First-principles data

Formula	System	Theory	ΔM_tot per vacancy [μ_B]
α-MnB₂O₄	neutral O-site vacancy (VO)	r2SCAN+U	0.00